Zirconium incorporated on the gold sublattice in NbAu2 (P6/mmm, #191) (5.56% Zr doping) was studied in GGA-PBEsol, where its near-Fermi-level density of states (DOS, window half-width ≈ 0.4 eV) equals 0.604 states/eV per atom. Ca2AgN (Cmcm, #63) was studied in vdW-DF-C09, where its calculated band-gap energy equals 0.0 eV. Within HISS, W (Pm-3n) is found to have a near-Fermi-level density of states (DOS, window half-width ≈ 0.4 eV) of 0.227 states/eV per atom. Mg2Pd5Al (Pbam) was studied in GGA-PBEsol, where its formation enthalpy equals -0.8 eV/atom.